First-principles data

[PBE] Ga4BiSb3 (space group I-42m): density = 5.74 g cm⁻³, E_compound − E_competing phases = 6 meV/atom, cohesive energy E_c = 2.76 eV/atom, electronic DOS g(E_F) = 0.014 per eV per atom
[PBE] ScGd2As2 (space group P4/mbm): density = 7.23 g cm⁻³, E_compound − E_competing phases = 21 meV/atom, cohesive energy E_c = 4.69 eV/atom, electronic DOS g(E_F) = 1.07 per eV per atom
[PBE] Zn4KP3 (space group R-3m): density = 3.99 g cm⁻³, cohesive energy E_c = 2.29 eV/atom
[PBE] hollandite TiO2 (space group I4/m): density = 3.36 g cm⁻³, E_compound − E_competing phases = 60 meV/atom, cohesive energy E_c = 6.84 eV/atom; vs observed: density 3.46 g/cm³ (hollandite TiO2(H)); TiO2 (rutile, P42/mnm): cohesive energy 458 kcal/mol
[r2SCAN+rVV10] Al(OH)2F·2H2O (space group Pnnm): density = 2.15 g cm⁻³, E_compound − E_competing phases = 15 meV/atom, cohesive energy E_c = 4.21 eV/atom
[r2SCAN+rVV10] Ag3SbTe3 (space group R3c): density = 6.89 g cm⁻³, cohesive energy E_c = 2.88 eV/atom
[r²SCAN] Ca3LaSbTe3 (space group P4/mmm): density = 4.74 g cm⁻³, E_compound − E_competing phases = 57 meV/atom, cohesive energy E_c = 4.21 eV/atom
[r²SCAN] Lu2TiO5 (space group C2/c): density = 7.91 g cm⁻³, E_compound − E_competing phases = 65 meV/atom, cohesive energy E_c = 7.08 eV/atom